Calculated properties

When the etch step (*CH2)SiF(CH3)2 + H2O(g) → *CH3 + SiF(CH3)2(OH)(g) (H2O breaking the last Si-C back bond) on α-cristobalite SiO2(101) with 4.9 single silanols per nm² (1.63 nm² cell) is calculated with HSE06-D3(BJ)//r2SCAN+rVV10 with a CCSD(T) cluster correction (remark: not checked against measurements), the binding energy of the reactant to the surface (negative if bound) is -0.63 eV, the E_rxn (non-interacting products minus non-interacting reactants) is -0.55 eV, the reaction energy before product desorption (relative to isolated reactants) is -1.21 eV and the desorption energy E_des of the volatile product is 0.65 eV. When the reaction O-TaCl4* + H2O → O-TaCl3(OH)* + HCl (co-reactant's ligand exchange; following O-H* + TaCl5 → O-TaCl4* + HCl; the grafted Ta is bonded to one O and two OH of the surface) on hydroxylated α-Al2O3(0001) surface bearing 15.3 bridging OH per nm² (1.37 nm² cell) is calculated with HSE06-D3(BJ)//r2SCAN+rVV10 (remark: not checked against measurements), the initial-state adsorption energy ΔE_ads (negative if energetically favourable) is -0.71 eV, the E_rxn (non-interacting reactants to non-interacting products) is 0.21 eV and the ΔE from infinitely separated reactants to infinitely separated products for the best of the sites tested is 0.12 eV. We ran RPBE//r2SCAN+rVV10 on the etch step (*Si)2(*SiH)SnH + HCl(g) → (*Si)(*SiH)SnHCl + *SiH (HCl breaking the Sn-Si back bond; Sn in place of the reacting Si atom) on Si(100)-(2×1), with one H on each dimer atom (1.18 nm² cell) (remark: not checked against measurements) and found that its binding energy of the reactant to the surface (negative if bound) is 0.12 eV and its reaction energy from separated reactants to product is 0.26 eV. When the ligand transfer F* + HCl → Cl* + HF, which hands Cl to a top Al atom (originally bonded to 5 F) on α-AlF3(01-12) at its fivefold site (1.92 nm² cell) is calculated with HSE06-D3(BJ)//r2SCAN+rVV10 (remark: not checked against measurements), the initial-state adsorption energy E_ads (negative values indicate binding) is -0.99 eV. When the ligand transfer F* + AlCl(CH3)2 → Cl* + AlF(CH3)2, which hands Cl to a top Y atom (originally bonded to 8 F) on (010)-oriented YF3 surface (1.66 nm² cell) is calculated with RPBE//r2SCAN+rVV10 (remark: not checked against measurements), the initial-state adsorption energy E_ads (negative values indicate binding) is -0.30 eV, the energy of the separated products relative to the separated reactants is 0.10 eV, the ΔE from separated reactants to adsorbed products, prior to desorption is -0.52 eV and the ΔE_des of the gaseous product is 0.61 eV. When the reaction O-H* + WF6 → O-WF5* + HF (first ligand exchange) on hydroxylated hexagonal-phase La2O3 (0001) (OH coverage = 10.0 nm⁻²) (1.20 nm² cell) is calculated with ωB97M-V//r2SCAN+rVV10 (remark: not checked against measurements; a more strongly bound state lies off this path; other bonds change too), the binding energy before reaction (negative if bound) is -3.22 eV. When the etch step (*Ge)2(*GeI)GeI + I(g) → (*Ge)2GeI2 + *GeI• (I• breaking the Ge-Ge dimer bond) on dimer-reconstructed Ge(100)-(2×1) surface with each dimer atom capped by one I (1.28 nm² cell) is calculated with RPBE//r2SCAN+rVV10 (remark: not checked against measurements; without the halogen atom's spin-orbit coupling), the initial-state adsorption energy E_ads (negative values indicate binding) is -0.31 eV. We ran HSE06-D3(BJ)//r2SCAN+rVV10 on the reaction B-N-H* + AlCl3 → B-N-AlCl2* + HCl (next cycle's ligand exchange; following N-H* + BCl3 → N-BCl2* + HCl and then N-BCl2* + NH3 → N-BCl(NH2)* + HCl and then N-BCl(NH2)* + NH3 → N-B(NH2)2* + HCl; the grafted B is bonded to one NH of the surface) on β-Si3N4(0001) with 6.0 NH2 and 6.0 NH per nm² (1.50 nm² cell) (remark: not checked against measurements) and found that its initial-state adsorption energy ΔE_ads (negative if energetically favourable) is -2.35 eV, its E_rxn (non-interacting reactants to non-interacting products) is -1.10 eV, its reaction energy ΔEr before product desorption, referenced to the separated reactants is -1.55 eV and its volatile by-product desorption energy is 0.45 eV. When the reaction NH3 → NH2* + H* (dissociative adsorption) on bare Co(0001) facet (0.84 nm² cell) is calculated with r2SCAN+rVV10 (remark: not checked against measurements), the binding energy before reaction (negative if bound) is -0.97 eV, the reaction energy relative to the separated reactants is -0.94 eV and the reaction energy ΔE, separated reactants → product, at the most favorable site found is -1.11 eV. When the reaction O-H* + SiH3Cl → O-SiH3* + HCl (first ligand exchange) on hydroxylated monoclinic HfO2(-111), with 2.3 terminal OH and 2.3 bridging OH per nm² (1.31 nm² cell) is calculated with HSE06-D3(BJ)//r2SCAN+rVV10 (remark: not checked against measurements), the initial-state adsorption energy ΔE_ads (negative if energetically favourable) is -1.63 eV and the ΔE from infinitely separated reactants to infinitely separated products for the best of the sites tested is -0.60 eV. We ran ωB97M-V//r2SCAN+rVV10 on the ligand transfer F* + Hacac → acac* + HF, which hands acac to a top Al atom (originally bonded to 3 N and 3 F) on F-covered AlN(0001) having three F atoms for each four uppermost Al (1.33 nm² cell) (remark: not checked against measurements; the polar slab has an unscreened field) and found that its initial-state adsorption energy E_ads (negative values indicate binding) is -3.74 eV, its ΔE from separated reactants to adsorbed products, prior to desorption is -3.60 eV and its energy of the separated products relative to the separated reactants, in the most stable surface configuration found is -2.20 eV. We ran RPBE//r2SCAN+rVV10 on the reaction OH* + phenol → OPh* + H2O (surface group's replacement) on hydroxylated anatase TiO2(001) (4.7 terminal OH nm⁻²) (1.28 nm² cell) (remark: not checked against measurements) and found that its binding energy before reaction (negative if bound) is -0.01 eV, its reaction energy with both reactants and products at infinite separation is 0.39 eV, its energy of the adsorbed products relative to the separated reactants, before desorption is 0.85 eV and its energy of desorption of the gaseous product is -0.46 eV.